{"formula": "tetragonal Fr2CoCl5", "sg": "I4mm", "xc": "r2SCAN+U+rVV10", "V/N [Å³/atom]": 33.6}
{"formula": "a-Al0.9P0.1O1.6 in contact with GaN", "xc": "r²SCAN", "remark": "a learned potential made the glass", "mass density of the insulator [g/cc]": 2.654, "high-frequency dielectric constant of the insulator": 2.449}
{"formula": "rhombohedral La8Ir3PtTe4", "sg": "R-3m", "case": "193Ir Mössbauer resonance", "xc": "r2SCAN+rVV10", "QS(Ir) [mm/s]": -1.22, "principal component of the electric field gradient at the iridium site [×10²¹ V/m²]": -7.88, "asymmetry parameter of the electric field gradient at Ir": 0.04}
{"formula": "orthorhombic Sc2Co2Al", "sg": "Cmmm", "xc": "r2SCAN with spin–orbit coupling", "magnetic anisotropy constant K [MJ/m³]": 0.038, "magnetic anisotropy energy (MAE) [meV per magnetic atom]": 0.0099, "μ₀H_a [T]": 0.40, "magnetic hardness parameter κ": 0.91, "upper bound on (BH)_max [kJ/m³]": 12}
{"formula": "orthorhombic Sr3Mo2N6", "sg": "Imm2", "xc": "HSE06 with spin–orbit coupling", "Seebeck coefficient at zero doping and T = 900 K [uV/K]": -629}
{"formula": "monoclinic ordered Ge0.4375Si0.5625", "sg": "Pm", "xc": "r2SCAN with spin–orbit coupling", "remark": "The undoped crystal's own electrons and holes change the coefficient by 10 μV/K or more up to 10¹⁸ per cm³ at 600 K and up to 10¹⁹ at 900 K, and the second set's often at heavier doping and lower temperature too. Those values hang on the gap, and on giving electrons and holes the same relaxation time. r2SCAN usually makes a gap too narrow. HSE06 gives these bands a gap of 0.95 eV", "Seebeck coefficient at zero doping and T = 300 K [uV/K]": -14, "Seebeck coefficient at zero doping and T = 600 K [uV/K]": -9, "Seebeck coefficient at zero doping and T = 900 K [uV/K]": 2}
{"formula": "film of α-AlAsO4 (01-12) on tetragonal Sr4As2O (001)", "xc": "r2SCAN+rVV10", "ideal work of separation [J/m^2]": 1.30, "interface dipole potential [eV]": 1.34}
{"formula": "tetragonal ScIr2Zn", "sg": "P4/mmm", "case": "193Ir Mössbauer resonance", "xc": "r²SCAN", "QS(Ir) [mm/s]": -2.38, "principal component of the electric field gradient at the iridium site [×10²¹ V/m²]": -13.5, "asymmetry parameter of the electric field gradient at Ir": 0.95}
{"formula": "wakefieldite (YVO4)", "case": "geometry: r2SCAN", "xc": "G₀W₀@r2SCAN", "computed band-gap energy [eV]": 4.97, "lab value": "band gap 3.8 eV"}
{"formula": "hexagonal Pt2Si3", "sg": "P6_3/mmc", "xc": "r²SCAN", "ħω of the lowest plasmon [eV]": 19.28}
{"formula": "orthorhombic SrAuGe", "sg": "Pmmm", "xc": "r²SCAN", "principal component of the electric field gradient at the gold site [×10²¹ V/m²]": 44.0, "asymmetry parameter of the electric field gradient at Au": 0.22, "Au quadrupolar coupling constant CQ (absolute value) [MHz]": 581, "highest Au NQR frequency [MHz]": 293, "asymmetry parameter of the electric field gradient at Ge": 0.45}
{"formula": "tetragonal Hf2Rh4Pt2B", "sg": "I4/mmm", "xc": "r²SCAN", "principal component of the electric field gradient at the hafnium site [×10²¹ V/m²]": 0.39, "Hf quadrupolar coupling constant CQ (absolute value) [MHz]": 31.7, "highest Hf NQR frequency [MHz]": 6.80, "asymmetry parameter of the electric field gradient at Rh": 0.86}
{"formula": "alpha-Al2O3", "case": "iron replacing aluminum, under the most favorable growth conditions for the defect", "xc": "r2SCAN with HSE06 band edges", "formation energy for EF in the middle of the band gap [eV]": 0.58}
{"formula": "orthorhombic Ti4Mn3Ir", "sg": "Pmmm", "xc": "r2SCAN with spin–orbit coupling", "magnetic anisotropy constant K [MJ/m³]": 0.18, "magnetic anisotropy energy (MAE) [meV per magnetic atom]": 0.042}
{"formula": "SiB3", "sg": "Imma", "case": "Si vacancy, site 8h at 0 0.15 0.0", "xc": "HSE06", "remark": "further charges may be stable", "acceptor ionization energy (−/0) [eV]": 1.53, "(−/0) thermodynamic transition level below the conduction band edge [eV]": 0.65}
{"formula": "tetragonal Sr3Au", "sg": "P4/mmm", "xc": "r²SCAN", "Sr 4d projected DOS at the Fermi level (states/eV per Sr atom)": 0.50, "Au 5d projected DOS at the Fermi level (states/eV per Au atom)": 0.036}